Computed values

compound, space group, system, expt., functional, remark, resistivity at 300 K [μΩ cm]
LaGa4, No. 139, -, -, PBEsol, -, 23.6
Ta4InC2P, No. 187, -, -, PBEsol, -, 23.4
Ca2Pd, No. 139, -, -, r2SCAN, -, 9.1
ZrW3B4, Pmm2, -, -, PBEsol, -, 21.7
C54 TiSi2, Fddd, -, "resistivity 15 μΩ cm (C54, approximate)", PBEsol, -, 10.8
ZrMo2N3, No. 187, -, -, PBEsol, doubtful, 66.2
RhCu3, Pmmm, -, -, PBEsol, -, 11.2
HfTiCSb, No. 187, -, -, r2SCAN, -, 29.5
TiMo3, No. 71, -, -, r2SCAN, -, 8.9
Sr2CuN2, No. 139, -, -, PBEsol, -, 35.8
ScTi5, No. 189, on the lattice of ScHf5, -, PBEsol, doubtful, 206.0
AgPt, P4/nmm, on the lattice of RuPt, -, PBEsol, -, 6.8
ZrNbV2Ge2, No. 99, -, -, PBEsol, -, 25.1
TiZrSnC, No. 186, -, -, r2SCAN, -, 16.2
RhCu5, No. 123, on the lattice of AuCu5, -, r2SCAN, -, 11.7
LaCuGa2Al, No. 119, -, -, PBEsol, -, 19.3
GaRh3, I4/mmm, -, -, r2SCAN, -, 28.9
HfTa3C2As2, P3m1, -, -, PBEsol, -, 18.0
Y2RhAuAl4, No. 38, -, -, r2SCAN, -, 30.2
HfTiMoZn, No. 216, -, -, PBEsol, -, 44.5
Ag2Au, No. 71, -, -, r2SCAN, -, 2.7
Lu4CS3, I4/mmm, -, -, PBEsol, -, 20.9
TiTaW4, No. 65, -, -, PBEsol, -, 7.6
W2IrPt, No. 123, -, -, r2SCAN, -, 20.5